According to RPBE//r²SCAN+rVV10, the etch step (*Ge)SiCl3 + H2O(g) → *GeH + SiCl3(OH)(g) (H2O breaking the last Si-Ge back bond) on (111)-oriented germanium in which every top surface atom carries one H atom (A$_{cell}$ = 1.25 nm²) (remark: not checked against measurements) has an adsorption energy before reaction (negative if bound) of 0.07 eV, a reaction energy (from the separated reactants to the separated products) of -0.86 eV, a reaction energy (from the separated reactants to the adsorbed products, before desorption) of -0.74 eV and a desorption energy of the gaseous product of -0.12 eV.

According to HSE06-D3(BJ)//r²SCAN+rVV10, the reaction PH3(g) → PH2* + H* (dissociative adsorption) at two atoms of one trimer (bare As and bare As) on clean InAs(111)B-2×2 (1.92 nm² cell) (remark: not checked against measurements) has an adsorption energy before reaction (negative if bound) of -0.46 eV.

According to rev-vdW-DF2//r²SCAN+rVV10, the etch step NF3(g) → F (on 1 Ga) + NF2 (on 1 As) (NF3 breaking its N-F bond) on bare (110) surface of GaAs (A$_{cell}$ = 1.35 nm²) (remark: not checked against measurements) has an adsorption energy before reaction (negative if bound) of -0.15 eV and a reaction energy (from the separated reactants to the product) of -2.02 eV.

According to HSE06-D3(BJ)//r²SCAN+rVV10, the etch step (*Ge)2GeCl2 + HCl(g) → (*Ge)GeCl3 + *GeH (HCl breaking the Ge-Ge back bond; once the site has reacted with 1 HCl) on Cl-terminated Si$_{0.5}$Ge$_{0.5}$(100)-(2×1) with one Cl per dimer atom (target Ge starting with two Ge–Cl bonds (2.17, 2.18 Å) and two Ge–Ge bonds (2.45, 2.46 Å), 2.46 Å bond severed, in-plane cell area 1.22 nm²) (remark: not checked against measurements; includes the strain of a crowded layer; one random arrangement of the alloy) has an adsorption energy before reaction (negative if bound) of -0.20 eV and a reaction energy (from the separated reactants to the product) of -0.09 eV.

At the r²SCAN+rVV10 level, the reaction O-H* + InMe3 → O-InMe2* + CH4 (first ligand exchange) on hydroxylated (0001) slab of hexagonal La$_2$O$_3$ bearing 10.0 OH per square nanometer of surface (in-plane supercell area 1.20 nm²) (remark: not checked against measurements) shows an adsorption energy before reaction (negative if bound) of -1.61 eV and a reaction energy (from the separated reactants to the separated products, at the best site found) of -2.15 eV.

According to rev-vdW-DF2//r²SCAN+rVV10, the ligand transfer F* + SiCl2(CH3)2 → Cl* + SiFCl(CH3)2, which hands Cl to a top In atom (originally bonded to 3 O and 3 F) on fluorinated bixbyite In2O3(111), with 3.4 F per nm² (1.78 nm² cell) (remark: not checked against measurements; the reagent may bind far more strongly at the surface's O) has an adsorption energy before reaction (negative if bound) of -0.36 eV.

According to HSE06-D3(BJ)//r²SCAN+rVV10, the ligand transfer F* + WCl6 → Cl* + WFCl5, which hands Cl to a top Li atom (originally bonded to 5 F) on LiF(100) facet (1.18 nm² slab cell) (remark: not checked against measurements) has an adsorption energy before reaction (negative if bound) of -0.77 eV, a reaction energy (from the separated reactants to the separated products) of -0.03 eV, a reaction energy (from the separated reactants to the adsorbed products, before desorption) of -0.87 eV and a desorption energy of the gaseous product of 0.84 eV.

At the r²SCAN+rVV10 level, the reaction N-SiHCl2* + H → N-SiCl2* + H2 (hydrogen abstraction by a radical; following N-H* + SiHCl3 → N-SiHCl2* + HCl; the grafted Si is bonded to one NH of the surface) on β-Si3N4(0001) with 6.0 NH2 and 6.0 NH per nm² (1.50 nm² cell) (remark: not checked against measurements; no other adsorption site was searched) shows an adsorption energy before reaction (negative if bound) of -0.11 eV.

According to HSE06-D3(BJ)//r²SCAN+rVV10, the etch step HBr(g) → Br (on 1 Hf) + H (on 1 O), with the surface's H-O formed, and O-H parted (HBr splitting its H-Br bond, starting over Hf and O) on hydroxylated m-HfO$_2$(-111) with 2.3 terminal and 2.3 bridging OH/nm² (1.31 nm² slab cell) (remark: not checked against measurements) has an adsorption energy before reaction (negative if bound) of -0.65 eV and a reaction energy (from the separated reactants to the product) of -1.82 eV.

At the HSE06-D3(BJ)//r²SCAN+rVV10 level, the reaction O-H* + Ta(NMe2)5 → O-Ta(NMe2)4* + HNMe2 (first ligand exchange) on wurtzite-phase ZnO(10-10) carrying 3.0 terminal OH/nm², 3.0 bridging OH/nm² and 3.0 H$_2$O/nm² (in-plane supercell area 1.34 nm²) (remark: not checked against measurements) shows an adsorption energy before reaction (negative if bound) of -0.97 eV, a reaction energy (from the separated reactants to the separated products) of -0.44 eV, a reaction energy (from the separated reactants to the separated products, at the best site found) of -1.63 eV, a reaction energy (from the separated reactants to the adsorbed products, before desorption) of -1.19 eV and a desorption energy of the gaseous product of 0.75 eV.

At the RPBE//r²SCAN+rVV10 level, the reaction O-H* + ZnMe2 → O-ZnMe* + CH4 (first ligand exchange) on OH-covered a-InGaZnO$_4$ with 6.9 OH sites per nm² (A$_{cell}$ = 1.16 nm²) (remark: not checked against measurements; one patch of a glass that a learned potential made) shows an adsorption energy before reaction (negative if bound) of 0.26 eV, a reaction energy (from the separated reactants to the separated products) of -0.85 eV, a reaction energy (from the separated reactants to the separated products, at the best site found) of -1.09 eV, a reaction energy (from the separated reactants to the adsorbed products, before desorption) of -0.59 eV and a desorption energy of the gaseous product of -0.26 eV.

At the rev-vdW-DF2//r²SCAN+rVV10 level, the reaction AlMe3 → AlMe2* + Me* (dissociative adsorption) on clean silver (111) surface (in-plane supercell area 1.15 nm²) (remark: not checked against measurements) shows an adsorption energy before reaction (negative if bound) of -0.62 eV and a reaction energy (from the separated reactants to the product) of 0.08 eV.